formula & symmetry & case & functional & result \\
\hline
C₂GaGeHf₄ & #187 & substitutional yttrium impurity at the hafnium site (Y(Hf)) (site 2 of 2), 1 in 16 & r2SCAN meta-GGA & substitution energy 0.64 eV \\
CoNi₂ & #15 & - & MACE-MPA-0 (machine-learned potential) & compression modulus 222 GPa \\
CuGaMn & #189 & - & r2SCAN meta-GGA & magnetic moment per atom 1.22 μB per atom \\
FeNb₂V₃ & #194 & - & PET-OMat-S (machine-learned potential) & compression modulus 185 GPa \\